Calculated properties

| Compound | Symmetry | Case | Method | Remark | Result |
|---|---|---|---|---|---|
| TiSi2 | Fddd | In migration by the interstitial mechanism, axes a < b < c | RPBE on r²SCAN geometries | not checked against measurements | E<sub>m</sub> along [10-1] 1.49 eV; 3D migration barrier 1.60 eV; formation energy of the highest transition state for In migration, referenced to bulk In 5.43 eV |
| the Si adatom on Si-terminated C40 NbSi2(10-11) | - | ideal cut | RPBE | the same calculation in r2SCAN missed its lab check on pure metals' adatoms; its lowest form is Si vacancy plus 2 × Si adatom; a lower path may exist; may depend on the cell's size; may not be converged with the cell's size; uses lower magnetic states in which it wasn't relaxed; another, rearranged cut of this plane is lower; this ideal face wouldn't be stable in equilibrium | migration barrier parallel to [010] 0.69 eV; migration barrier along [010] relative to the lowest metastable state on the path 0.41 eV; barrier height for migration crosswise to [010] 0.90 eV; saddle-point energy for migration across [010] relative to the path's lowest metastable state 0.58 eV; energy of the saddle point for diffusion perpendicular to [010] with respect to the unreconstructed defect 0.61 eV |
| cubic trinickel silicide | Pm-3m, no. 221 | Si-site vacancy | RPBE | the same calculation in r2SCAN missed its lab check on diffusion in compounds; uses lower magnetic states in which it wasn't relaxed | activation energy for migration 1.98 eV; activation energy for diffusion (formation + migration), stoichiometric crystal at 300 °C 3.92 eV |
| Ni vacancy on Ni/Si-terminated fluorite NiSi2(110) | - | unreconstructed surface | r²SCAN | this method missed its lab check on pure metals' adatoms; its lowest form is Si vacancy plus Si on Ni's site; a lower path may exist; this ideal face wouldn't be stable in equilibrium | migration barrier parallel to [-110] 1.47 eV; energy of the saddle point for diffusion in the [-110] direction with respect to the unreconstructed defect 1.30 eV |
| Al | Fm-3m | Ge migration by the vacancy mechanism, path: the lowest for long-range travel, on Al's site, paired with a vacancy of Al | RPBE | - | activation energy for migration 0.64 eV |
| silicon | - | diffusion of interstitial H, path: the lowest for long-range travel, charge +1 | HSE06 | - | activation energy for migration 0.50 eV |
| wurtzite ZnO | P63mc | Ni migration by the vacancy mechanism, path: the lowest for long-range travel within one plane, on Zn's site, paired with a vacancy of Zn, charge -2 | r²SCAN | not checked against measurements | activation energy for migration 0.96 eV |
| orthorhombic AlHf | Cmcm, no. 63 | Al-site vacancy | PBEsol | the same calculation in r2SCAN missed its lab check on diffusion in compounds | activation energy for migration along [100] 1.59 eV; sum of defect formation energy and migration barrier along a, stoichiometric crystal at 300 °C 3.81 eV; migration barrier along c 0.88 eV; defect formation energy plus migration barrier along the c axis, stoichiometric crystal at 300 °C 3.11 eV |
| diffusion of the Ru vacancy along the Σ5 (210)[001] symmetric tilt grain boundary in CsCl-type RuAl | - | - | RPBE | not checked against measurements | E<sub>m</sub> along [001] 1.31 eV; E<sub>m</sub> along [1-20] 2.16 eV; minimum migration barrier over directions, relative to the bulk value -0.65 eV; migration barrier in the easiest direction minus the bulk's, plus the segregation energy -1.11 eV |
| Al adatom on Al<sub>3</sub>Hf(101) (D022 structure, Al-terminated) | - | unreconstructed surface, lowest-energy termination | RPBE | the same calculation in r2SCAN missed its lab check on pure metals' adatoms | migration barrier parallel to [010] 0.24 eV; ΔE<sub>f</sub> + ΔE<sub>m</sub> for diffusive transport along [010], stoichiometric crystal at 300 °C 1.05 eV; barrier height for migration crosswise to [010] 0.31 eV; sum of formation and migration energies for diffusion across [010], stoichiometric composition at 300 °C 1.12 eV |
| aluminum nitride | - | N-vacancy-assisted migration of N-site S, path: the lowest for long-range travel within one plane, charge +2 | DD-r²SCAN | the pair may not be bound; not checked against measurements | activation energy for migration 4.91 eV |
| cubic zirconium trialuminide | Pm-3m, no. 221 | complex of one Al atom on an Zr site and one Zr vacancy | RPBE | the same calculation in r2SCAN missed its lab check on diffusion in compounds | activation energy for migration 3.13 eV; activation energy for diffusion (formation + migration), stoichiometric crystal at 300 °C 5.24 eV; migration barrier relative to the lowest metastable state along the path 1.89 eV |
| diffusion of the Al vacancy along the metastable form of the coincidence interface of NiAl(110) with N-terminated wurtzite AlN(000-1) | - | matched at 8:11 surface cells, rotated by 12.4°, AlN strained by 3.7% and -2.7% | RPBE | the same calculation in r2SCAN missed its lab check; an idealized interface; the clean interface may be only metastable | E<sub>m</sub> along [001] 2.47 eV; E<sub>m</sub> along [1-10] 2.36 eV; minimum migration barrier over directions, relative to the bulk value 0.71 eV; migration barrier in the easiest direction minus the bulk's, plus the segregation energy -0.74 eV |
| Si vacancy on Si-terminated fluorite CoSi2(111) | - | unreconstructed surface, lowest-energy termination | PBEsol | the same calculation in r2SCAN missed its lab check on pure metals' adatoms; this ideal face wouldn't be stable in equilibrium | hopping barrier 1.11 eV; activation energy for diffusion (formation + migration), stoichiometric crystal at 300 °C 2.58 eV |
| orthorhombic nickel monosilicide | Pnma, no. 62 | vacancy-mediated In diffusion, replacing silicon, paired with a silicon vacancy, b the shortest and c the longest axis | r²SCAN | not checked against measurements; an upper bound; activation energies built on it missed their lab check | E<sub>m</sub> along [010] 1.50 eV; upper limit on the migration energy for diffusion in all three dimensions 1.75 eV; highest saddle-point energy for solute jumps, relative to the most stable solute–vacancy pair 0.43 eV |
| hexagonal tantalum nitride | P-6m2, no. 187 | vacancy-mediated Ag diffusion, N-site substitutional–vacancy pair, vacancy also on the N site | r²SCAN | not checked against measurements; an upper bound; activation energies built on it missed their lab check | migration barrier within the (001) plane 3.97 eV; upper limit on the migration energy for diffusion in all three dimensions 4.70 eV; highest saddle-point energy for solute jumps, relative to the most stable solute–vacancy pair 1.29 eV |
| tetragonal dizirconium silicide | I4/mcm, no. 140 | Si interstitial | r²SCAN | this method missed its lab check on diffusion in compounds; a lower path may exist | migration barrier in the basal plane 1.38 eV; basal-plane diffusion activation energy Q, E<sub>f</sub> + E<sub>m</sub>, stoichiometric composition at 300 °C 5.33 eV; basal-plane migration barrier relative to the lowest metastable state on the path 1.28 eV |
| diffusion of the interstitial H along the Σ3 (112)[1-10] symmetric tilt grain boundary in CsCl-type IrAl | - | - | r²SCAN | not checked against measurements | E<sub>m</sub> along [1-10] 0.88 eV; E<sub>m</sub> along [11-1] 1.09 eV; minimum migration barrier over directions, relative to the bulk value 0.31 eV; migration barrier in the easiest direction minus the bulk's, plus the segregation energy -0.73 eV |
| diffusion of the Ni self-interstitial along the Σ3 (112)[1-10] symmetric tilt grain boundary in CsCl-type NiAl | - | - | r²SCAN | not checked against measurements | E<sub>m</sub> along [1-10] 0.10 eV; E<sub>m</sub> along [11-1] 0.98 eV; minimum migration barrier over directions, relative to the bulk value -0.12 eV; migration barrier in the easiest direction minus the bulk's, plus the segregation energy -1.32 eV |
| diffusion of the pair of substitutional S and a vacancy on Al sites in bulk L12 Al3Sc | - | - | PBEsol | not checked against measurements | diffusion barrier 1.35 eV |
| CuAu-I ordered InGaAs2 | P-4m2 | Si migration by the interstitial mechanism, an ordered alloy, path: the lowest for long-range travel within one plane, charge +2 | r²SCAN | not checked against measurements | activation energy for migration 0.77 eV |
| trigonal ditantalum nitride | P-31m, no. 162 | vacancy-mediated W diffusion, Ta-site substitutional–vacancy pair, vacancy also on the Ta site | optB86b-vdW on r²SCAN geometries | not checked against measurements; activation energies built on it missed their lab check | migration barrier within the (001) plane 3.65 eV; upper limit on the migration energy for diffusion in all three dimensions 4.14 eV; highest saddle-point energy for solute jumps, relative to the most stable solute–vacancy pair 3.65 eV |
| gold | - | Au-vacancy-assisted migration of Au-site Cu, path: the lowest for long-range travel | PBEsol | - | activation energy for migration 0.62 eV |
| cubic titanium nitride | Fm-3m, no. 225 | vacancy-mediated Al diffusion, Ti-site substitutional–vacancy pair, vacancy also on the Ti site | PBEsol on r²SCAN geometries | not checked against measurements; activation energies built on it missed their lab check | 3D migration barrier 3.92 eV; highest saddle-point energy for solute jumps, relative to the most stable solute–vacancy pair 2.55 eV |